Simulation summary

* PbCdSnTe₂Se in Cm: DFT (PBEsol) energy of mixing from PbCdSnTe3 and PbCdSnSe3 in the Cm structure 14.39 meV/atom